{"formula": "HfTi2SiO8", "sg": "Imm2, no. 44", "case": "(1 0 0) slab, slab thickness = 9.6 Å", "xc": "WC", "electron affinity (EA) [eV]": 6.23}
{"formula": "MgZn3Te4", "sg": "P3m1, no. 156", "case": "(11-20) slab, slab thickness = 4.3 Å", "xc": "r2SCAN+rVV10", "electron affinity (EA) [eV]": 2.76}
{"formula": "Bi2Si2O7", "sg": "C2/m, no. 12", "case": "(1 1 0) slab, slab thickness = 11.1 Å", "xc": "HSE06", "electron affinity (EA) [eV]": 2.99}
{"formula": "K2OsBr6", "sg": "C2/m, no. 12", "case": "(0 0 1) slab, slab thickness = 5.9 Å", "xc": "HSE12", "electron affinity (EA) [eV]": 4.48}
{"formula": "SrTeO4", "case": "(100)-oriented slab, approximately 8 Å thick, with Se on the outermost O sites", "xc": "HSE06", "electron affinity (EA) [eV]": 4.57}
{"formula": "At", "case": "Te substituting for At in a sheet, 1 in 32", "xc": "r2SCAN", "electron affinity (EA) [eV]": 5.69}
{"formula": "CuGeO3", "sg": "P21/c, no. 14", "case": "(0 1 0) slab, slab thickness = 13.5 Å", "xc": "HISS", "electron affinity (EA) [eV]": 4.70}
{"formula": "CsO3Br", "sg": "R3m, no. 160", "case": "(11-20) slab, slab thickness = 12.9 Å", "xc": "HISS+SOC", "electron affinity (EA) [eV]": 1.21}
{"formula": "SnZrO3", "sg": "R-3, no. 148", "case": "ultrathin sheet, 3-layer slab", "xc": "TASK", "electron affinity (EA) [eV]": 1.93}
{"formula": "Sr3V2O8", "sg": "C2, no. 5", "case": "(1 0 0) slab, slab thickness = 4.4 Å", "xc": "PBEsol", "electron affinity (EA) [eV]": 1.71}
{"formula": "Sn2PtS6", "sg": "R-3, no. 148", "case": "ultrathin sheet, 1L", "xc": "LDA", "electron affinity (EA) [eV]": 4.76}
{"formula": "Al2BAs3", "sg": "Imm2, no. 44", "case": "(0 1 0) slab, slab thickness = 17.1 Å", "xc": "LDA", "electron affinity (EA) [eV]": 4.20}
{"formula": "SrO2", "sg": "Immm", "case": "(100) surface, 10.5 Å film", "xc": "r2SCAN+D3(BJ)-ATM", "electron affinity (EA) [eV]": 1.26}
{"formula": "In3GaSe4", "sg": "Pm, no. 6", "case": "ultrathin sheet, 2-layer slab", "xc": "HSE06@PBE", "remark": "doubtful", "electron affinity (EA) [eV]": 4.33}
{"formula": "Mg2MnSe3", "sg": "Imm2, no. 44", "case": "(1 0 0) slab, slab thickness = 6.3 Å", "xc": "LDA", "remark": "not the ground state", "electron affinity (EA) [eV]": 4.57}
{"formula": "Li2SrAsH", "sg": "Cmcm, no. 63", "case": "(1 0 0) slab, slab thickness = 6.3 Å", "xc": "SCAN", "electron affinity (EA) [eV]": 2.32}
{"formula": "CaCuBi", "sg": "P63mc, no. 186", "case": "(10-10) slab, slab thickness = 8.0 Å", "xc": "r2SCAN", "electron affinity (EA) [eV]": 3.58}
{"formula": "Mo4S5Se2Te", "case": "neutral Se monovacancy (V_{Se}) (site 2 of 2) in a sheet, simulation box of 36 atoms", "xc": "HSE06", "remark": "doubtful", "electron affinity (EA) [eV]": 4.13}
{"formula": "Cs3Rb2AuBi2", "sg": "R-3m", "case": "(10-10) surface, 5.5 Å film", "xc": "r2SCAN", "electron affinity (EA) [eV]": 1.67}
{"formula": "CuMoO4", "sg": "Cmcm", "case": "(110) surface, 14.4 Å film", "xc": "HSE06", "electron affinity (EA) [eV]": 4.27}
{"formula": "CoPTe", "sg": "Pca21, no. 29", "case": "(0 1 0) slab, slab thickness = 17.4 Å", "xc": "LAK", "electron affinity (EA) [eV]": 4.37}
{"formula": "MgLa2HfO6", "sg": "R-3, no. 148", "case": "(11-20) slab, slab thickness = 11.4 Å", "xc": "r2SCAN", "electron affinity (EA) [eV]": 1.74}
{"formula": "Ga3PAs2", "sg": "Cc", "case": "(010) surface, 11.8 Å film", "xc": "HSE06", "electron affinity (EA) [eV]": 3.86}
{"formula": "Ba2MgS2I2", "sg": "I4/mmm, no. 139", "case": "(1 0 0) slab, slab thickness = 12.4 Å", "xc": "WC", "electron affinity (EA) [eV]": 2.11}